First-principles data

Al diffusion along the Σ7 (111) twist grain boundary in fcc Cu was studied in PBEsol (remark: the same calculation in r2SCAN missed its lab check), where its Q = E_f + E_m along [3-2-1] (E_f = 0 if no defect must form) equals 1.52 eV, its Q = E_f + E_m along [14-5] (E_f = 0 if no defect must form) equals 1.54 eV, its activation energy difference relative to bulk diffusion, along the easiest direction equals -0.46 eV and its activation energy in the easiest direction minus the bulk value, plus the segregation energy equals -0.54 eV.
interphase-boundary diffusion of As along coincidence-matched Rh(111)/Al-terminated α-Al2O3(0001) (domain-matched at 3:1 surface unit cells, 30° twist, Al2O3 carrying strains of -2.2% and -2.2%) was studied in r²SCAN (remark: this method missed its lab check; an idealized interface; the cell's two interfaces act on each other across the thin layer), where its Q = E_f + E_m along [-101] (E_f = 0 if no defect must form) equals 1.51 eV, its Q = E_f + E_m along [1-21] (E_f = 0 if no defect must form) equals 1.51 eV, its activation energy difference relative to bulk diffusion, along the easiest direction equals -1.23 eV and its activation energy in the easiest direction minus the bulk value, plus the segregation energy equals -1.78 eV.
Within PBEsol, P transport along the coincidence interface of Ru(0001) with TiN(111), Ti-terminated (domain-matched at 16:13 surface unit cells, 13.9° twist, TiN carrying strains of 0.3% and 0.3%) (remark: the same calculation in r2SCAN missed its lab check; an idealized interface) is found to have a Q = E_f + E_m along [2-1-10] (E_f = 0 if no defect must form) of 3.85 eV, a Q = E_f + E_m along [01-10] (E_f = 0 if no defect must form) of 3.85 eV, an activation energy difference relative to bulk diffusion, along the easiest direction of -0.11 eV and an activation energy in the easiest direction minus the bulk value, plus the segregation energy of -1.45 eV.
C GB diffusion, Σ5 (001) twist boundary in fcc Ir was studied in r²SCAN (remark: this method missed its lab check), where its Q = E_f + E_m along [310] (E_f = 0 if no defect must form) equals 1.23 eV, its Q = E_f + E_m along [-130] (E_f = 0 if no defect must form) equals 1.23 eV, its activation energy difference relative to bulk diffusion, along the easiest direction equals -0.32 eV and its activation energy in the easiest direction minus the bulk value, plus the segregation energy equals -1.53 eV.